Compound; Space group; Functional; Average Rb Bader charge [e]; Average Gd Bader charge [e]; Average Te Bader charge [e]; Average Se Bader charge [e]
RbGdTeSe; R3m; r2SCAN+rVV10; 0.78; 1.82; -1.26; -1.35